When a V_O–N complex near the interface of SiO<sub>2</sub> with Si(001), model 3 (0.4 Å into the amorphous SiO2 from interface 1) is calculated with r2SCAN (remark: one site in one model; shallow levels aren't counted; the defect moves or rebonds away from this site; its rebonding leaves an atom further out short of a bond), the stable charge with the Fermi level at the VBM of Si is 1 e and the stable charge with the Fermi level at the CBM of Si is 0.00 e. When V_O near the interfaces of a HfO<sub>2</sub>/SiO<sub>2</sub> bilayer on Si(001) (1.7 Å into the amorphous SiO2 from interface 3, the second interface of SiO2 with HfO2, at a site bonded to 2 Si) is calculated with HSE06 (remark: one site in one model; shallow levels aren't counted), the stable charge with the Fermi level at the VBM of Si is 2 e and the stable charge with the Fermi level at the CBM of Si is 0.00 e.